DFT results

Q: What does PET-MAD-S 1.6 (machine-learned potential) give for the (0001) surface plane of Mg3YCu3 in P63/m, #176 (slab thickness = 4.4 Å)?
A: The surface energy per unit area is 1.09 J/m².

Task: estimate the HISS+SOC result for the (010) surface plane of Mo2C in Pnnm, #58 (slab thickness = 13.0 Å) (remark: doubtful: it includes the strain energy of another functional's geometry).
Answer: surface energy per unit area 3.37 J/m²

Q: What does DFT-HSE06 give for the (010) surface plane of Pt5Ni in Cmmm, #65 (slab thickness = 5.8 Å) (remark: doubtful: it includes the strain energy of another functional's geometry)?
A: The surface energy per unit area is 1.74 J/m².

Task: estimate the mBEEF result for the (001) surface plane of Ru2Rh3Pt4 in C2/m, #12 (slab thickness = 11.6 Å) (remark: doubtful: it includes the strain energy of another functional's geometry).
Answer: surface energy per unit area 1.96 J/m²

Task: estimate the DFT-HSE06 result for the (10-10) surface of Zr2N in P-3m1 (5.6 Å film) (remark: doubtful: it includes the strain energy of another functional's geometry).
Answer: surface energy per unit area 2.42 J/m²

Q: What does TPSS give for the (001) surface plane of GaP in P42/mnm, #136 (slab thickness = 7.7 Å) (remark: doubtful: it includes the strain energy of another functional's geometry)?
A: The surface energy per unit area is 0.64 J/m².
Experiment gives GaP (F-43m) a surface energy of 2.6 J/m² (single crystal, (100) face, indentation bend fracture).

Task: estimate the DFT-PBEsol result for the (001) surface plane of trirutile WV2O6 (slab thickness = 4.3 Å).
Answer: surface energy per unit area 1.65 J/m²

Q: What does MACE-MPA-0 (machine-learned potential) give for the (010) surface of Mg2CdO3 in Cc (5.0 Å film)?
A: The surface energy per unit area is 1.06 J/m².

Task: estimate the HISS result for the (101) surface of Ti5Rh4Pd in P4/mmm (11.5 Å film) (remark: doubtful: it includes the strain energy of another functional's geometry).
Answer: surface energy per unit area 2.08 J/m²

Task: estimate the DFT-r2SCAN result for the (100) surface plane of ordered PbSe0.5Te0.5 in Pmmn, #59 (slab thickness = 17.7 Å) (remark: doubtful).
Answer: surface energy per unit area 0.26 J/m²

Task: estimate the SOGGA result for the (001) surface plane of Mg5In2Sn2 in C2/m, #12 (slab thickness = 6.2 Å) (remark: doubtful: it includes the strain energy of another functional's geometry).
Answer: surface energy per unit area 0.71 J/m²

Task: estimate the DFT-PBEsol result for the (101) surface plane of Pt4GaSn in P4/mmm, #123 (slab thickness = 13.7 Å).
Answer: surface energy per unit area 1.22 J/m²

Q: What does DFT-HSE06 give for the (11-20) surface plane of Ba2PtSi in R3m, #160 (slab thickness = 8.6 Å) (remark: doubtful: it includes the strain energy of another functional's geometry)?
A: The surface energy per unit area is 0.53 J/m².

Task: estimate the PET-OMat-S (machine-learned potential) result for the (001) surface of Rh5Ni4 in I4/mmm (7.3 Å film).
Answer: surface energy per unit area 2.23 J/m²

Task: estimate the DFT-HSE06 result for the (100) surface plane of Ta2NbO6 in P42/mnm, #136 (slab thickness = 9.9 Å) (remark: doubtful: it includes the strain energy of another functional's geometry).
Answer: surface energy per unit area 1.11 J/m²

Q: What does PET-OMat-S (machine-learned potential) give for the (0001) surface plane of MnPt3 in P63/mmc, #194 (slab thickness = 9.0 Å)?
A: The surface energy per unit area is 1.47 J/m².

Q: What does r2SCAN+SOC give for the (11-20) surface of Hf4C2AsSe in P-6m2 (8.5 Å film) (remark: doubtful: it includes the strain energy of another functional's geometry)?
A: The surface energy per unit area is 2.19 J/m².

Task: estimate the MACE-MPA-0 (machine-learned potential) result for the (001) surface plane of ScPd4Au5 in P-1, #2 (slab thickness = 6.1 Å).
Answer: surface energy per unit area 1.11 J/m²

Q: What does DFT-r2SCAN give for the (0001) surface plane of CrPd3Cu3 in P63/m, #176 (slab thickness = 11.0 Å) (remark: not the ground state)?
A: The surface energy per unit area is 1.44 J/m².

Q: What does DFT-PBEsol give for the (11-20) surface plane of ordered Ba0.5Ca0.5ZnSn in P-3m1, #164 (slab thickness = 9.3 Å)?
A: The surface energy per unit area is 0.71 J/m².

Q: What does DFT-PBEsol give for the (100) surface of Sb4SeTe5 in Imm2 (8.7 Å film) (remark: doubtful: the cells may differ in a second way, such as a distortion that only some of them made, so their differences needn't come from the stated change)?
A: The surface energy per unit area is 0.22 J/m².

Q: What does DFT-r2SCAN give for the (100) surface plane of KAuO2 in Cmcm, #63 (slab thickness = 4.3 Å)?
A: The surface energy per unit area is 0.20 J/m².

Q: What does DFT-r2SCAN give for the (100) surface plane of ZnSb2 in P43212, #96 (slab thickness = 8.9 Å)?
A: The surface energy per unit area is 0.49 J/m².

Q: What does DFT-HSE06 give for the (101) surface plane of BaScAs in P4/nmm, #129 (slab thickness = 7.9 Å) (remark: doubtful: it includes the strain energy of another functional's geometry)?
A: The surface energy per unit area is 0.83 J/m².

Q: What does r2SCAN+rVV10 give for the (100) surface plane of ScZrSi in P4/nmm, #129 (slab thickness = 12.0 Å)?
A: The surface energy per unit area is 1.81 J/m².

Q: What does DFT-PBEsol give for the (010) surface plane of In3AsS2 in Immm, #71 (slab thickness = 11.1 Å)?
A: The surface energy per unit area is 0.35 J/m².

Task: estimate the DFT-HSE06 result for the (11-20) surface plane of Ag4Cu3Al in R3m, #160 (slab thickness = 5.6 Å) (remark: doubtful: it includes the strain energy of another functional's geometry).
Answer: surface energy per unit area 1.00 J/m²

Task: estimate the MACE-MPA-0 (machine-learned potential) result for the (100) surface plane of Mo5Ag in P2/m, #10 (slab thickness = 10.7 Å).
Answer: surface energy per unit area 2.50 J/m²

Task: estimate the DFT-PBEsol result for the (100) surface plane of AuAg4In in Cmmm, #65 (slab thickness = 4.1 Å).
Answer: surface energy per unit area 1.06 J/m²

Task: estimate the DFT-PBEsol result for the (010) surface plane of ordered Mg0.4Cd0.4Zn0.2S in Cm, #8 (slab thickness = 6.0 Å).
Answer: surface energy per unit area 0.55 J/m²

Q: What does DFT-PBEsol give for the (101) surface plane of TiAu2 in I4/mmm, #139 (slab thickness = 9.5 Å)?
A: The surface energy per unit area is 2.15 J/m².

Task: estimate the MACE-MPA-0 (machine-learned potential) result for the (110) surface plane of Ti2WNi in P4/mmm, #123 (slab thickness = 10.9 Å).
Answer: surface energy per unit area 2.16 J/m²